| Crystal | Symmetry | Case | Functional | Remark | Result |
|---|---|---|---|---|---|
| V2GaC MAX phase | - | +1% biaxial strain in the (0001) plane | CHGNet 0.3.0 (machine-learned potential) | - | energy difference ΔE with respect to the unstrained lattice 1.010 meV/atom; ⟨σ∥⟩ (tension positive) 1.256 GPa |
| ordered In0.75Ga0.25Te0.5Se0.5 | No. 160 | -2.4% biaxial strain in the (0001) plane | rev-vdW-DF2 | - | energy difference ΔE with respect to the unstrained lattice 7.975 meV/atom; ⟨σ∥⟩ (tension positive) -1.708 GPa |
| intermetallic Ti2W10Al3Cu | No. 42 | +1.5% biaxial strain in the (001) plane | CHGNet 0.3.0 (machine-learned potential) | - | energy difference ΔE with respect to the unstrained lattice 8.871 meV/atom; ⟨σ∥⟩ (tension positive) 6.000 GPa |
| V6WFe | Amm2 | +1% biaxial strain in the (001) plane, other dimensions held | SevenNet-l3i5 (machine-learned potential) | - | energy difference ΔE with respect to the unstrained lattice 3.369 meV/atom; ⟨σ∥⟩ (tension positive) 3.930 GPa |
| monoclinic ZrO2 | - | +6.75% shear strain between [100] and [010] | vdW-DF2 | - | energy difference ΔE with respect to the unstrained lattice 18.72 meV/atom; shear component of the stress tensor 6.808 GPa |
| palladium indium fluoride PdInF6 | No. 2 | -1.2% uniaxial strain along [100] | DFT (PBEsol) | - | energy difference ΔE with respect to the unstrained lattice 0.469 meV/atom; applied uniaxial stress (σ > 0 for tension) -0.241 GPa |
| niobium phosphide NbP2 | No. 12 | -3% biaxial strain in the (010) plane, other dimensions held | SG4 | - | energy difference ΔE with respect to the unstrained lattice 45.60 meV/atom; ⟨σ∥⟩ (tension positive) -16.39 GPa |
| Sb2InSn | No. 123 | -3% biaxial strain in the (001) plane, other dimensions held | r²SCAN+D3(BJ) | doubtful | energy difference ΔE with respect to the unstrained lattice 28.43 meV/atom |
| Zr3Au2In | P4/mmm | +2% uniaxial strain along [001], other dimensions held | r2SCAN meta-GGA | doubtful | energy difference ΔE with respect to the unstrained lattice 4.797 meV/atom |
| Si2N2O | Cmc21 | +1.2% shear strain between [100] and [010] | SevenNet-0 (machine-learned potential) | - | energy difference ΔE with respect to the unstrained lattice 0.396 meV/atom; shear component of the stress tensor 0.869 GPa |
| antiperovskite Ca3SnO | No. 221 | -1.5% uniaxial strain along [111] | r2SCAN meta-GGA | - | energy difference ΔE with respect to the unstrained lattice 2.210 meV/atom; applied uniaxial stress (σ > 0 for tension) -1.968 GPa |
| Ga4Al3SbAs6 | No. 160 | +0.75% shear strain between [11-20] and [0001] | MACE-MPA-0 (machine-learned potential) | - | energy difference ΔE with respect to the unstrained lattice 0.114 meV/atom; shear component of the stress tensor 0.200 GPa |
| barium titanium tin oxide Ba2TiSnO6 | No. 225 | -0.75% biaxial strain in the (001) plane | SevenNet-l3i5 (machine-learned potential) | - | energy difference ΔE with respect to the unstrained lattice 1.408 meV/atom; ⟨σ∥⟩ (tension positive) -2.196 GPa |
| lanthanum bismuth oxide LaBiO4 | No. 15 | -0.5% uniaxial strain along [010] | DFT (PBEsol) | - | energy difference ΔE with respect to the unstrained lattice 0.196 meV/atom; applied uniaxial stress (σ > 0 for tension) -0.628 GPa |
| intermetallic Ti3Fe4Ga | No. 123 | +4.5% biaxial strain in the (001) plane, other dimensions held | TM | - | energy difference ΔE with respect to the unstrained lattice 67.27 meV/atom; ⟨σ∥⟩ (tension positive) 17.62 GPa |
| layered LiCrO2 | R-3m | +1.6% uniaxial strain along [0001] | MACE-MPA-0 (machine-learned potential) | not the ground state | energy difference ΔE with respect to the unstrained lattice 1.399 meV/atom; applied uniaxial stress (σ > 0 for tension) 3.148 GPa |